First-principles data

tetragonal zirconia-structured ZrO₂(001)–In(101) interface by r²SCAN+rVV10 => spacing 2.51 Å
LaAlO₃(101̄0)–TiAl(101) interface by r²SCAN+rVV10 => spacing 1.34 Å
rutile-structured GeO₂(110)–Pt(001) interface by r²SCAN+rVV10 => spacing 1.72 Å
NbN(110)–Cu(111) interface by r²SCAN+rVV10 => spacing 2.16 Å
Pt(111) on La2SiO5(−101) (X1 oxyorthosilicate structure) by r²SCAN+rVV10 => spacing 2.05 Å
LaInO₃(100)–Ag(111) interface by r²SCAN+rVV10 => spacing 2.09 Å
CaO(110)–Cu(001) interface by r²SCAN+rVV10 => spacing 2.27 Å
TiO2-terminated SrTiO₃(001)–Ni(111) interface by r²SCAN+rVV10 => spacing 2.07 Å
α-cristobalite-structured SiO₂(001)–Rh(001) interface by r²SCAN+rVV10 => spacing 1.52 Å
MgF₂(110)–Tl(0001) interface by r²SCAN+rVV10 => spacing 2.46 Å
SrO-terminated SrTiO₃(001)–Sn(100) interface by r²SCAN+rVV10 => spacing 2.80 Å
β-gallia-structured Ga₂O₃(010)–Sn(100) interface by r²SCAN+rVV10 => spacing 2.11 Å
Co(0001) on MgAl2O4(001) (spinel structure) by r²SCAN+rVV10 => spacing 2.28 Å
Zr-terminated CaZrO₃(010)–Tl(0001) interface by r²SCAN+rVV10 => spacing 2.62 Å
corundum-structured Al₂O₃(0001)–Ru(0001) interface by r²SCAN+rVV10 => spacing 2.27 Å
AlF₃(011̄2)–In(101) interface by r²SCAN+rVV10 => spacing 2.57 Å